[HISS] Si, interstitial Os atom, total magnetic moment 1 μB for q = +1 and 2 μB for q = 0 (remark: from an extrapolated curve; such barriers missed their lab check, and real ones can be far lower): classical activation energy for hole capture at charge 0, from the CC diagram = 2.13 eV
[DD-r²SCAN] alpha-Al2O3 [R-3c], Ir on Al's site, net spin 0 μB at charge 0 and 1 μB at charge -1 (remark: from an extrapolated curve; such barriers missed their lab check, and real ones can be far lower): Eb,n (classical, CC diagram, q = 0 before capture) = 0.12 eV
[HSE06] ZnGaInO4 [P2/m, no. 10], In monovacancy, ordered cation arrangement, at the In site with 6 O nearest neighbours, mean distance 2.19 Å, net magnetization 1 μB in charge state 0 and 2 μB in charge state -1, metastable structure in charge state 0 (remark: may be a broken-symmetry spin state; one charge is never the lowest (negative U); the carrier changes its orbital on the way; from an extrapolated curve; such barriers missed their lab check, and real ones can be far lower): classical activation energy for hole capture at charge -1, from the CC diagram = 0.07 eV, Marcus activation energy for hole capture by the defect in charge state -1 = 0.07 eV
[r2SCAN] ordered Hf0.5Zr0.5O2 [Pc, no. 7], Pt substituting for Hf, spin state with total moment 1 μB for defect charge -1 and 0 μB for defect charge -2, metastable form of the defect at charge -2 (remark: the host also self-traps holes; such barriers missed their lab check, and real ones can be far lower): classical activation energy for hole capture at charge -2, from the CC diagram = 0.48 eV, Marcus activation energy for hole capture by the defect in charge state -2 = 0.19 eV
[DD-r²SCAN] monoclinic HfO2, F substituting for O adjacent to an interstitial H atom, O sublattice position coordinated by 3 Hf atoms, mean separation 2.08 Å, total spin magnetization 1 μB (charge state -1), 0 μB (charge state -2), metastable state of the -2 defect (remark: one charge is never the lowest (negative U); such barriers missed their lab check, and real ones can be far lower): Eb,n (classical, CC diagram, q = -1 before capture) = 0.07 eV
[HSE06] β-Ga2O3, Tc substituting for Ga, Ga sublattice position coordinated by 4 O atoms, mean separation 1.84 Å, total spin magnetization 1 μB (charge state +3), 2 μB (charge state +2), metastable state of the +2 defect (remark: from an extrapolated curve; such barriers missed their lab check, and real ones can be far lower): Eb,n (classical, CC diagram, q = +3 before capture) = 0.87 eV
[HISS] low quartz (SiO2), P substituting for Si adjacent to an O monovacancy, spin state with total moment 0 μB for defect charge +3 and 1 μB for defect charge +2, metastable form of the defect at charge +2 (remark: it has rearranged away from the named sites; the pair isn't bound at some charges; an unsure charge correction; the carrier changes its orbital on the way; such barriers missed their lab check, and real ones can be far lower): classical activation energy for hole capture at charge +2, from the CC diagram = 0.60 eV, Marcus activation energy for hole capture by the defect in charge state +2 = 0.23 eV
[HISS] GaN, interstitial Rh atom, total magnetic moment 2 μB for q = +1 and 1 μB for q = 0 (remark: one vibration describes it poorly; such barriers missed their lab check, and real ones can be far lower): Eb,n (classical, CC diagram, q = +1 before capture) = 0.08 eV, Marcus barrier for electron capture in charge state +1 = 0.00 eV, Marcus activation energy for hole capture by the defect in charge state 0 = 0.20 eV